Crystal, System, Theory, Remark, Base-10 logarithm of the uptake rate on Cu(111) relative to SiOCH at 150 °C, Base-10 logarithm of the uptake rate on Cu(111) relative to SiOCH at 250 °C, Base-10 logarithm of the uptake rate on Cu(111) relative to SiOCH at 350 °C
"adsorbate-free Cu(111) against model SiOCH (methylated a-SiO2, 2.8 Si-bound CH3 and 1.4 OH per square nanometre)", "initial uptake of pentakis(dimethylamido)tantalum after the inhibitor acetylacetone (enol) (100 Pa; a full layer wherever it stays), precursor partial pressure 10 Pa", transition-state theory on optB88-vdW//r2SCAN+rVV10 (no better than guessing on published processes), "r2SCAN+rVV10 missed its lab check on sticking probabilities; first steps on ideal surfaces, not a film's selectivity; one patch of a glass that a learned potential made; the slab may have a lower form; this approach missed its lab check on selectivity; uptake on Cu(111) may be too high", 0.0, -0.1, -0.5